Computed values

1. sapphire (Al₂O₃), (Ge(Al) + Vac(Al)) complex, charge 0, spin 1, about C1 symmetry, nucleus: Al with 6 O at 1.79 to 2.04 Å, 1.94 Å from the atom with the most spin, mean of 2 alike: DD-PBE0 on HSE06 geometries (remark: the ground state is unsure) ²⁷Al CQ -2.97 MHz, integrated spin magnetization in the atom's Voronoi volume -0.006 electrons
2. w-AlN, (C(N) + Vac(N)) complex, charge +1, spin 1/2, about Cs symmetry, nucleus: Al with 4 N at 1.89 Å, 3.13 Å from the atom with the most spin: HSE06 hybrid DFT ²⁷Al CQ -0.90 MHz, EFG asymmetry (Vxx − Vyy)/Vzz 0.01, integrated spin magnetization in the atom's Voronoi volume 0.005 electrons, s-orbital spin population in the atom's PAW sphere 0.001 electrons, l = 1 component of the spin population in the atom's PAW sphere -0.001 electrons